First-principles data

We ran r2SCAN + transition-state theory with a kT/h prefactor on an N dangling bond (backed by three Ga) near the interface of Si3N4 on the polar faces of Al0.25Ga0.75N (0.9 Å into the Al0.25Ga0.75N from interface 2, the N face, (000-1), of Al0.25Ga0.75N against Si3N4, total charge 0, reaction: N-H → bare N + H on a nearby anion) (remark: one path at one site in one model; not checked against measurements) and found that its log10 of the ZPE-corrected forward rate constant in s⁻¹ at 125 °C is 9.5, its log10 of the ZPE-corrected forward rate constant in s⁻¹ at 400 °C is 11.1, its zero-point-corrected log10 of the reverse reaction rate in s⁻¹ at 125 °C is 10.7 and its zero-point-corrected log10 of the reverse reaction rate in s⁻¹ at 400 °C is 11.8. We ran HSE on Si on Ga's site next to a vacancy of P in zinc-blende GaP (F-43m) (charge +1, spin 1/2, about Cs symmetry, nucleus: Ga with 3 P at 2.38 to 2.44 Å, 3.65 Å from the atom with the most spin, mean of 2 alike) (remark: this charge is never the stable one; the isotropic part lacks core polarization) and found that its gallium-69 contact hyperfine constant is 387 MHz and its ⁶⁹Ga anisotropic hyperfine parameter b (A∥ = a + 2b) is 16.8 MHz. We ran PBE0-D3(BJ)//ωB97X-D3(BJ) on the gas-phase addition MoO2Cl2 + SiH3N(CH3)2 → MoO(N(CH3)2)(SiH3O)Cl2 (remark: not checked against measurements) and found that its activation enthalpy at 298 K relative to the separated reactants on the singlet surface is 6.1 kJ/mol. We ran DD-RSH-CAM on Ni on Mo's site in 3R-MoS2 (R3m) (remark: less sure for a partly filled d or f shell; this method missed its lab check) and found that its (−/2−) defect level below the bottom of the conduction band is 0.36 eV. We ran rev-vdW-DF2 on the reaction [CH3][N]1[SiH]2[N]([CH3])[C]12[CH3]* → [CH3][N]1[Si]2[N]([CH3])[C]12[CH3]* + H* on Ni(111) (remark: not checked against measurements) and found that its reaction energy at infinite separation of the adsorbed species is -0.30 eV. We ran r²SCAN on an In atom (neighbours O at 2.08, 2.11, 2.12, 2.18 and 2.21 Å; nearest metal Ga at 3.05 Å; 4.46 Å from the defect) at an O vacancy holding one H (charge 0; as H on metal; the missing O was bonded to 1 In, 1 Ga and 1 Zn; nearest metals Ga at 1.9 Å, Zn at 1.9 Å, In at 2.5 Å, Ga at 2.6 Å and In at 2.9 Å) in am-InGaZnO4 (remark: not checked against measurements; a learned potential made the glass; it may ionize in a larger cell; this method's Ga and In couplings were 30 to 70% too small in two measured radicals; the isotropic part lacks core polarization; this form is never the stable one in HSE06) and found that its isotropic hyperfine constant A_iso of ¹¹⁵In is 111 MHz, its ¹¹⁵In hyperfine coupling tensor principal component (smallest in magnitude) is 108 MHz, its intermediate-magnitude principal value of the ¹¹⁵In hyperfine tensor is 108 MHz and its principal hyperfine parameter Aii of ¹¹⁵In (largest in magnitude) is 116 MHz. When the aqueous cleavage of the Si-Cl bond of Si(SiH3)3-Cl (a cluster model of silicon after a halogen's etch) by HF (4 further explicit waters, etchant at 1 mol/L, associative path) is calculated with r2SCAN-D4/SMD//B3LYP-D4 (remark: this method missed its lab check), the activation free energy at 25 °C (largest rise from the reactants or any earlier minimum) is 38.3 kJ/mol and the log₁₀(k_TST/s⁻¹) per bond (25 °C, [etchant] = 1 M) is 6.1. We ran r2SCAN+rVV10//rev-vdW-DF2 on TiCl(ads) → Ti(ads) + Cl(ads) on mixed Si/Ti-terminated Ti5Si3(0001) (remark: this method puts whole depositions too far uphill; run without spin, with rev-vdW-DF2's change with spin added; the program warned about an electronic state) and found that its reaction energy at infinite separation of the adsorbed species is -0.39 eV. We ran r²SCAN on an O vacancy with added N near the interface of nitrided SiO2 on the polar faces of 4H-SiC (interface 1, 4H-SiC(0001) (Si face) against nitrided a-SiO2, site 0.9 Å into the SiO2) (remark: one site in one model; one charge is only metastable; its rebonding leaves an atom further out short of a bond; the same calculation in HSE06 missed its lab check) and found that its ε(+1/0) − E_VBM, 4H-SiC is -0.49 eV. We ran r2SCAN + Landauer transport on Ru on the Co site at the Σ3 (112)[1-10] symmetric tilt GB in CaF₂-type CoSi2 (2.89 solutes per nm² of boundary) (remark: this method missed its lab check on pure metals' clean boundaries; may not be converged) and found that its additional specific resistance due to the solute is 0.16 fΩ m², its areal resistance is 1.87 fΩ m², its average probability of electron reflection is 60.3 % and its Landauer–Büttiker conductance per unit area is 0.3227 ×10¹⁵ S/m². When the gas-phase reaction LaCp2(OSiMe3) → LaCp2 + OSiMe3 is calculated with a collision-limit estimate on ωB97M(2)//PBE0-D3(BJ) (remark: not checked against measurements), the log10 of an upper bound on the high-pressure rate constant in s⁻¹ at 200 °C is -41.2, the log10 of an upper bound on the high-pressure rate constant in s⁻¹ at 300 °C is -30.6 and the log10 of an upper bound on the high-pressure rate constant in s⁻¹ at 400 °C is -23.1. When an ordered monolayer of the alcohol C12H26O (R-OH → RO* + ½ H2, R = dodecyl) on bare Au(111) surface (packing density 3.92 molecules/nm², 2 per supercell) is calculated with rev-vdW-DF2 (remark: not checked against measurements; without the herringbone reconstruction), the energy change per molecule on reaction of the gas with the uncoated surface (negative if energy is released) is -0.09 eV, the monolayer formation energy per unit area from the uncoated surface and the gas (negative if favourable) is -0.3 eV/nm² and the Φ_bare is 5.49 eV. When the reaction Zr-O + HCl → Zr-Cl + H-O of one molecule with one Zr-O bond in Zr2Al2O7 in non-crystalline form (single 2.06 Å bond chosen for low ETS, 7 O around the attacked Zr, 1 Al and 2 Zr around the leaving O, whose other bonds make 101° and 137° with this one) is calculated with PBE0-D3(BJ) on r2SCAN+rVV10 geometries (remark: a learned potential made the glass; the molecule falls apart with no barrier; the attacked bond doesn't fully break), the calculated band gap Eg of the simulation cell (Γ point, product) is 5.83 eV. We ran RPBE on rescaled r2SCAN geometries on a substrate-free layer, 4.01 nm thick, parallel to the (110) plane of cubic ruthenium monoaluminide (Pm-3m, cubic) (19-layer slab) (remark: not checked against measurements) and found that its per-atom excess energy E_exc vs. bulk (0 K) is 0.088 eV atom⁻¹ and its excess energy per unit nominal surface area at 0 K is 2.07 J/m². When the O atom (of those within 4 Å) whose 1s level changes most at an O vacancy (charge +2) in amorphous oxide of In and Zn in the atomic ratio 2:1 is calculated with r2SCAN with a full core hole (remark: such values missed their lab check; a learned potential made the glass; some sites aren't minima in HSE06; some sites include a lasting rearrangement of the glass), the 1σ(ΔE_centroid) for O K-edge absorption over 35 sites is 0.23 eV, the defect-induced shift of the O K-edge XANES centroid for the same atom (mean of the 4 sites with 2 In + 1 Zn coordination) is -0.27 eV, the defect-induced shift of the O K-edge XANES centroid for the same atom (mean of the 3 sites with 2 In + 2 Zn coordination) is 0.13 eV, the per-atom defect-induced shift of the O K-edge centroid, averaged over the 4 O sites coordinated by 3 In is 0.03 eV, the defect-induced shift of the O K-edge XANES centroid for the same atom (mean of the 9 sites with 3 In + 1 Zn coordination) is -0.07 eV and the per-atom defect-induced shift of the O K-edge centroid, averaged over the 12 O sites coordinated by 4 In is -0.25 eV. When an O atom (bonded to 2 Si at 1.67 Å with an angle of 158°; 1.3 Å from the defect's centre; 0.4 Å into the Si0.75Ge0.25 from the Si0.75Ge0.25/SiO2 interface at the channel's upper face) at a Si vacancy (charge -1; spin moment 1 μB; 1.7 Å into the Si0.75Ge0.25 from the Si0.75Ge0.25/SiO2 interface at the channel's upper face) in a stack of Si0.75Ge0.25(001) channel strained to Si with HfO2/SiO2 as gate dielectric is calculated with r2SCAN ΔSCF on HSE06 geometries (remark: atoms' shifts narrowly missed their lab check; one small model of the interface; the alloy is an ordered stand-in; the mean of any spin-split line; atoms move off their sites; includes this model's interface dipole), the O 1s XPS peak shift on the binding-energy scale, measured from the mean position inside the defect-free amorphous SiO2 covering the top of the channel is -1.42 eV. When Si_Te in rhombohedral bismuth(III) telluride (site 6c, coordination 3 Bi + 2 Te, d_mean = 3.36 Å) is calculated with DD-RSH-CAM, the minimum Si–Te interatomic distance in charge state +4 is 2.63 Å, the Δr(Si) from the lattice site, q = +4 is 2.23 Å, the minimum Si–Te interatomic distance in charge state 0 is 2.64 Å and the Δr(Si) from the lattice site, q = 0 is 0.26 Å. We ran HSE06 on r2SCAN geometries on an O atom (bonded to 4 In; 2.96 Å from the defect) at interstitial H (charge -1; as H on metal; nearest metals In at 1.9 Å, In at 2.0 Å, In at 2.9 Å, In at 3.1 Å and In at 3.3 Å) in amorphous In-Zn oxide (In:Zn = 5:1) (remark: such values missed their lab check; a learned potential made the glass; usually not the lowest form at this charge; includes a lasting rearrangement of the glass; the sign means little, as η is near 1) and found that its C_Q(¹⁷O) is 1.53 MHz. We ran RPBE on r2SCAN geometries on dissolved Sn in TiB2 (P6/mmm) (rich limits set by the pure elements or spontaneous vacancies, ignoring other compounds) (remark: the same calculation in r2SCAN missed its lab check; may not be converged with the cell's size; this route is in doubt) and found that its equilibrium activation energy Q for diffusion via Ti vacancies in the Ti-rich limit, measured from its lowest-energy site is 10.16 eV and its Q (V_Ti mechanism, equilibrium, B-rich, from the most stable site) is 6.73 eV. When an N atom (in C2H6N; bonded to 2 C, and to Si of the surface) of the adsorbed product of the step Si-H* + HfCp(NMe2)3 → Si-NMe2* + HfH(C5H5)(NMe2)2 on Si(100)-(2×1), with one H on each dimer atom (coverage 0.85 per nm²) is calculated with r2SCAN ΔSCF on r2SCAN+rVV10 geometries (remark: not checked against measurements; the product may have lower forms), the core-level N 1s binding-energy shift relative to N bonded to 2 C and Hf in gaseous HfCp(NMe2)3, a mean over 3 such atoms is -0.03 eV, the initial-state part of the N 1s shift relative to N bonded to 2 C and Hf in gaseous HfCp(NMe2)3, a mean over 3 such atoms is 1.22 eV and the final-state (screening) part of the N 1s shift relative to N bonded to 2 C and Hf in gaseous HfCp(NMe2)3, a mean over 3 such atoms is -1.25 eV. We ran r2SCAN+rVV10 on the etch step CCl4(g) → CCl2 (near the surface, with no covalent bond to it) + Cl (on 1 Ge) + Cl (on 1 Si) (CCl4 breaking its C-Cl bond) on clean, dimer-reconstructed Si0.5Ge0.5(100) with buckled dimers in a p(2×2) cell (1.22 nm² slab model) (remark: not checked against measurements; one random arrangement of the alloy) and found that its lowest-energy-product ΔE for the same dissociation, from separated reactants, bonding may differ from the equation is -3.64 eV. When Tc on Zr's site in monoclinic ZrO2 (P21/c) (net spin 3 μB at charge 0 and 2 μB at charge -1) is calculated with DD-r2SCAN (remark: such values missed their lab check), the classical (Franck-Condon) emission energy for radiative electron capture at charge 0 is 0.81 eV and the vertical photoionization energy for electron emission from charge state -1 is 2.52 eV. We ran DD-r2SCAN on the Li_Ga–Mg_Ga center in wurtzite gallium(III) nitride (total spin moment of 2 μB in the -1 charge state and 1 μB in the -2 charge state) (remark: the pair isn't bound at some charges; such values missed their lab check) and found that its classical (Franck-Condon) emission energy for radiative electron capture at charge -1 is 1.61 eV and its vertical optical ionization energy, hole to the valence band, initial charge state -1 is 2.08 eV. We ran HSE06-D3(BJ)//r2SCAN+rVV10 on the reaction O-H* + TiBr4 → O-TiBr3* + HBr (first ligand exchange) on anatase TiO2(001) with a terminal hydroxyl coverage of 4.7 OH/nm² (lateral cell area of 1.28 nm²) (remark: r2SCAN+rVV10 missed its lab check on barriers; a lower path may exist) and found that its TS energy vs. separated reactants is -0.18 eV and its barrier of the reverse reaction, largest rise from a local minimum to a saddle point is 0.25 eV. When an O atom (bonded to 2 In and 1 Zn; 2.68 Å from the defect) at interstitial H (charge -1; as a hydroxyl; nearest metals Zn at 2.3 Å, In at 2.4 Å, Zn at 2.5 Å, Zn at 2.6 Å and In at 3.1 Å) in amorphous In-Zn oxide (In:Zn = 1:2) is calculated with LAK on r2SCAN geometries (remark: such values missed their lab check; a learned potential made the glass; it may ionize in a larger cell; metals trap two of the electrons, and in HSE06 such forms are almost never as stable as charge +1; includes a lasting rearrangement of the glass), the C_Q(¹⁷O) is 2.98 MHz. We ran r²SCAN on magnesium-doped SiGe (F-43m) with a dopant concentration of 7.3×10²⁰ atoms/cm³ (3.12% of the silicon replaced) (ordered alloy supercell, periodic charge-neutral doping, pristine r2SCAN lattice constants, SOC not included) (remark: not checked against measurements; one dopant per cell can't show mixed charge states) and found that its p/NA is 2. When an isolated Co adatom on 2 ML of pseudomorphic Pt on Ru(0001) is calculated with GGA-PBEsol (remark: not checked against measurements; the adatom is metastable, as it's lower once it enters or rearranges the surface; the added element's arrangement is assumed), the surface migration energy by the hopping mechanism, easiest direction is 0.221 eV. We ran r2SCAN+rVV10 on C2H4 adsorbed on Ge(100)-(2×1), with one OH and one H on each dimer, and every OH on the same side of the row (coverage 0.78 per nm², intact) (remark: at best metastable, as a reacted form is lower in r2SCAN+rVV10) and found that its shortest nonbonded distance from C of the adsorbed species to H of the substrate surface is 2.26 Å, its largest change in d(C–C) from the free to the adsorbed molecule is 0.004 Å and its largest change in d(C–H) from the free to the adsorbed molecule is 0.002 Å. We ran HSE06 on r2SCAN geometries on an O atom (bonded to 4 Zn; 3.46 Å from the defect) at interstitial H (charge -1; as a hydroxyl; nearest metals Zn at 2.4 Å, Zn at 2.5 Å, Zn at 2.8 Å, Zn at 2.8 Å and Zn at 2.8 Å) in amorphous oxide of In and Zn in the atomic ratio 1:1 (remark: such values missed their lab check; a learned potential made the glass; it may ionize in a larger cell; metals trap two of the electrons, and in HSE06 such forms are almost never as stable as charge +1) and found that its C_Q(¹⁷O) is 2.18 MHz. When an extra N atom in amorphous Ta50N32O18 (in one cell, at the highest saddle of the easiest endless path, with nearby atoms Ta 1.95, Ta 1.96, Ta 2.02, Ta 2.15 Å away) is calculated with r²SCAN (remark: a learned potential made the glass), the partial charge on nitrogen from Bader analysis is -1.54 e, the approximate partial atomic volume of nitrogen is 9.8 Å^3 and the largest single-atom displacement in the host matrix (species: Ta) is 0.24 Å. We ran RPBE on an ordered alloy formed by replacing 1 out of every 16 Mo atoms with Fe in molybdenum (Im-3m, cubic) (charge-neutral Mo15Fe cell with Pm-3m symmetry, uniaxial tensile loading along [100], all other stress components relaxed to zero) and found that its true stress at 1% tensile strain is 3.28 GPa, its true stress at 2.5% tensile strain is 7.79 GPa, its true stress at 5% tensile strain is 14.3 GPa, its true stress at 7.5% tensile strain is 19.6 GPa, its true stress at 10% tensile strain is 23.1 GPa and its true stress at 11.2% tensile strain is 24.0 GPa. We ran GGA-PBEsol on Ag/V(110) (single adatom) and found that its minimum adatom–V distance in the ground-state adsorption geometry is 2.61 Å, its height h at the preferred adsorption site, above the top atom of the clean surface is 2.11 Å, its Bader charge at the preferred adsorption site is -0.42 e and its absolute Hirshfeld spin moment of the adatom at its most stable site is 0.00 μ_B.